Calculated properties

* a-HfO$_2$ slab with 6.7 surface OH per nm², MoO2Cl2 adsorbed on a full inhibitor layer of bis(dimethylamino)dimethylsilane (bound by SiMe2(NMe2)2 + H* → SiC4H12N* + C2H7N; 1.7 per nm²), less one molecule per cell,, 1.19 nm² cell: transition-state theory on rev-vdW-DF2//r2SCAN+rVV10 (remark: not checked against measurements; one patch of a glass that a learned potential made; with estimated vibrations) Arrhenius activation energy of molecular desorption (400 °C) 1.19 eV, log10 of the rate constant of molecular desorption in s⁻¹ (250 °C) 6.4, log10 of the rate constant of molecular desorption in s⁻¹ (400 °C) 9.0, log10 of the rate constant of molecular desorption in s⁻¹ (550 °C) 10.6